Calculated properties

* NH-precovered Ir(111) (5.8 NH per nm²) with adsorbed NH3, cell cross-section 1.03 nm^2: r2SCAN+rVV10//rev-vdW-DF2 (remark: the same calculation in rev-vdW-DF2 missed its lab check on clean surfaces) energy of adsorption (negative = exothermic) -0.83 eV, change in adsorption energy relative to the clean surface (positive = weaker binding) 0.64 eV
* AlH(CH3)Cl adsorbate on the Al/Co-terminated CoAl(110) facet: optB88-vdW//rev-vdW-DF2 (remark: the same calculation in rev-vdW-DF2 missed its lab check; some starts fell apart, so it may be short-lived) energy of adsorption (negative = exothermic) -2.65 eV, energy of formation from Al(s), CH4(g), HCl(g) and H2(g) -2.89 eV
* SiH2I2/Si0.5Ge0.5(100)-p(2×2), bare surface, buckled dimers, not dissociated, surface concentration 0.82E14 cm-2: rev-vdW-DF2//r2SCAN+rVV10 (remark: the same calculation in r2SCAN+rVV10 missed its lab check; one random arrangement of the alloy; at best metastable, as a reacted form is lower in r2SCAN+rVV10) adsorption energy, defined as E(adsorbate/surface) − E(surface) − E(free adsorbate) -0.72 eV
* N2/m-HfO2(-111), hydroxylated (terminal OH: 2.3 nm⁻², bridging OH: 2.3 nm⁻², H2O: 2.3 nm⁻²), not dissociated, surface concentration 0.76E14 cm-2: rev-vdW-DF2//r2SCAN+rVV10 (remark: not checked against measurements) adsorption energy, defined as E(adsorbate/surface) − E(surface) − E(free adsorbate) -0.22 eV